DFT results

compound  system  functional  remark  carbon–host closest-approach distance [Å]  coordination of C
an extra C atom in amorphous Ta50C25N25  mean over cells, at the most stable site  r²SCAN  a most stable site has a host atom moved to another place, and a lower one may have been missed; a learned potential made the glass  1.91  6